Simulation summary

p(2×1)-O/Mo(110) (0.5 ML, threefold hollow), surface O atom (bonded to 3 Mo, and to Zr of the adsorbate; 0.2 Å above the adsorbate-free surface's top heavy atom; one of 2 alike) beside reacted Zr(NEtMe)4 (split into C9H24N3Zr (on Mo and O) and C3H8N (on Mo)), 0.55 nm⁻² coverage
functional: PBEsol ΔSCF on r2SCAN+rVV10 geometries
remark: its lab check passed, but had no case like this; other products may be lower
O 1s core-level binding energy relative to E_F (calibrated against one experimental peak): 530.76 eV

aminated m-HfO2(001) with 3.8 bridging NH2/nm² and 3.8 bridging OH/nm², surface O atom (bonded to 2 Hf, and to Hf of the adsorbate; 0.2 Å below the adsorbate-free surface's top heavy atom) beside reacted Hf(NMe2)4 (turned into C8H25HfN4 (with H from the slab, on N and O)), 0.95 nm⁻² coverage
functional: r2SCAN ΔSCF on r2SCAN+rVV10 geometries
remark: its lab check passed, but had no case like this; the surface is metastable, as it has a lower form; other products may be lower
O 1s binding energy (referenced to the vacuum level of the adsorbate-free surface, calibrated to one measured line): 534.23 eV
O 1s binding energy shift relative to the substrate peak: -0.48 eV
initial-state contribution to the O 1s core-level shift relative to the substrate peak: -0.42 eV
core-hole screening contribution to the O 1s BE shift relative to the substrate signal: -0.06 eV

amorphous Ta2O5 with 4.7 OH per nm², O atom (in C3H8AlO2; bonded to H and Al) of the adsorbed product of the step O-AlMe(OiPr)* + H2O → O-Al(OH)(OiPr)* + CH4 (earlier: AlMe2(OiPr) monomer binds at O-H and loses Me as CH4), coverage 0.79 per nm²
functional: HSE06 ΔSCF on r2SCAN+rVV10 geometries
remark: its lab check passed, but had no case like this; one small patch, and a learned potential made the glass; the surface is metastable, as it has a lower form; the product may have lower forms
O 1s binding energy (referenced to the vacuum level of the adsorbate-free surface, calibrated to one measured line): 535.85 eV
O 1s binding energy shift relative to the substrate peak: 0.54 eV

p(2×2) asymmetric-dimer phase of clean Si0.5Ge0.5(100), O atom (bonded to H and C) of intact adsorbed acetylacetone (enol), 0.82 nm⁻² coverage
functional: PBEsol ΔSCF on r2SCAN+rVV10 geometries
remark: one random arrangement of the alloy
O 1s binding energy (referenced to the vacuum level of the adsorbate-free surface, calibrated to one measured line): 537.01 eV

(101) face of alpha-cristobalite SiO2 carrying 4.9 hydroxyls per square nanometre as single silanols, surface O atom (bonded to Si; accepting an H bond from F; 0.1 Å above the adsorbate-free surface's top heavy atom) beside reacted atomic F (turned into HF (with H from the slab, with no bond to the surface)), 0.61 nm⁻² coverage
functional: HSE06 ΔSCF on r2SCAN+rVV10 geometries
remark: its lab check passed, but had no case like this; other products may be lower; less sure, as electrons probably drifted into a level that the hole pulls down; about the mean of a spin-split line
O 1s binding energy (referenced to the vacuum level of the adsorbate-free surface, calibrated to one measured line): 539.57 eV
O 1s binding energy shift relative to the substrate peak: 1.61 eV

bare, unpassivated amorphous Al2O3, surface O atom (bonded to 4 Al; 2.6 Å below the adsorbate-free surface's top heavy atom; one of 2 alike) beside reacted GaMe3 (split into C2H6Ga (on O) and CH3 (on Al)), 0.90 nm⁻² coverage
functional: PBEsol ΔSCF on r2SCAN+rVV10 geometries
remark: its lab check passed, but had no case like this; one small patch, and a learned potential made the glass; other products may be lower
O 1s binding energy (referenced to the vacuum level of the adsorbate-free surface, calibrated to one measured line): 537.15 eV
O 1s binding energy shift relative to the substrate peak: 0.26 eV

La2O3(0001) (hexagonal, hydroxylated, 10.0 OH/nm²), surface O atom (bonded to H and 2 La; 0.2 Å above the adsorbate-free surface's top heavy atom) beside reacted F2 (split into 2 × F (on La)), 0.83 nm⁻² coverage
functional: PBEsol ΔSCF on r2SCAN+rVV10 geometries
remark: its lab check passed, but had no case like this; one of several forms of this termination; the surface is metastable, as it has a lower form; other products may be lower; a little less sure, as it converged slowly
O 1s binding energy (referenced to the vacuum level of the adsorbate-free surface, calibrated to one measured line): 534.31 eV

adsorbate-free Cu(111), O atom (in Cl2MoO; bonded to Mo) of the adsorbed product of the step MoO2Cl2 → MoOCl2* + O*, 1.14 nm⁻² coverage
functional: PBEsol ΔSCF on r2SCAN+rVV10 geometries
remark: its lab check passed, but had no case like this; not fully relaxed in its magnetic state; the product may have lower forms
O 1s core-level binding energy relative to E_F (calibrated against one experimental peak): 530.58 eV